First-principles data

## amorphous InGaZnO4 of low density (4.75 g/cm³), Zn atom (bonded to 4 O; 3.32 Å from the defect) at an O vacancy (charge +2; the missing O was bonded to 2 In and 2 Zn; nearest metals Zn at 1.9 Å, Zn at 2.3 Å, In at 2.3 Å, In at 3.0 Å and Zn at 3.3 Å)
r2SCAN results
remark: not checked against measurements; a learned potential made the glass; the structure isn't a minimum in HSE06; includes a lasting rearrangement of the glass; without the cell's charged background, about 0.2 eV higher per unit of positive charge; with the core hole its sign may differ
initial-state Zn 1s binding-energy shift (relative to its element's mean in the defect-free film): 0.19 eV
initial-state Zn 1s binding-energy shift (relative to the same atom without the defect): -0.20 eV